DFT results

| compound | space group | case | theory | result |
|---|---|---|---|---|
| Ba₃ZrTi₂O₉ | Amm2, no. 38 | (100) biaxial strain, ε∥ = +3%, ε⊥ = 0 | PET-MAD-S 1.6+D3(BJ) (machine-learned potential) | energy relative to the unstrained cell 18.28 meV/atom; mean in-plane stress, positive in tension 6.489 GPa |
| HfTiNb₂N₄ | P2/m, no. 10 | +1.5% isotropic strain within the (001) plane | PET-MAD-S 1.6 (machine-learned potential) | energy relative to the unstrained cell 4.505 meV/atom; mean in-plane stress, positive in tension 4.474 GPa |
| Na₅CoSO₂ | P4/mmm, no. 123 | -0.5% isotropic strain within the (001) plane | MACE-MPA-0 (machine-learned potential) | energy relative to the unstrained cell 0.213 meV/atom; mean in-plane stress, positive in tension -0.352 GPa |
| AlCl3 | C2/m | +1% uniaxial strain along [010], other dimensions held | PBE+D3(BJ) | energy relative to the unstrained cell 0.443 meV/atom; uniaxial stress, positive in tension 0.724 GPa |
| Cu3AsS4 | Pmn21 | +1.6% biaxial strain in the (001) plane | LDA | energy relative to the unstrained cell 4.728 meV/atom; mean in-plane stress, positive in tension 2.773 GPa |
| PtNiSi2 | Pmc21 | +3% biaxial strain in the (100) plane | SevenNet-l3i5 (machine-learned potential) | energy relative to the unstrained cell 12.92 meV/atom; mean in-plane stress, positive in tension 4.838 GPa |
| Ba₃RhNbO₇ | I4mm, no. 107 | -1.2% isotropic strain within the (100) plane | PBEsol | energy relative to the unstrained cell 3.609 meV/atom; mean in-plane stress, positive in tension -3.192 GPa |
| Sn₃GeSi₂N₈ | Pm, no. 6 | (100) biaxial strain, ε∥ = +2%, ε⊥ = 0 | MACE-MPA-0 (machine-learned potential) | energy relative to the unstrained cell 9.150 meV/atom; mean in-plane stress, positive in tension 5.216 GPa |
| Fe₂Pt₃PdNi₂ | Pmm2, no. 25 | ε_[001] = -0.8%, uniaxial | MACE-MPA-0 (machine-learned potential) | energy relative to the unstrained cell 0.457 meV/atom; uniaxial stress, positive in tension -1.314 GPa |
| YIn3N4 | Cmmm | +1.5% biaxial strain in the (100) plane, other dimensions held | PBE | energy relative to the unstrained cell 6.689 meV/atom; mean in-plane stress, positive in tension 5.335 GPa |
| LiBeP | P4/nmm, no. 129 | +1% isotropic strain within the (001) plane | PBEsol | energy relative to the unstrained cell 1.325 meV/atom; mean in-plane stress, positive in tension 1.677 GPa |
| Ta₃VO₁₀ | Amm2, no. 38 | +1.5% isotropic strain within the (100) plane | PET-MAD-S 1.6 (machine-learned potential) | energy relative to the unstrained cell 5.268 meV/atom; mean in-plane stress, positive in tension 3.382 GPa |